DFT-r2SCAN run on NaLiSnF₆ (P312, trigonal), fixed NaLiTiF₆ cell finished: low-frequency dielectric constant = 6
DFT-r2SCAN run on Cd₃MgSTe₃ (R3m, rhombohedral) finished: E_f = -0.7 eV atom⁻¹
vdW-DF-cx run on Ti₂MoAu (P4/mmm, tetragonal) finished: E_f = -0.4 eV atom⁻¹
TM run on HfScPdAu3 (Imm2) finished: E_f = -0.7 eV atom⁻¹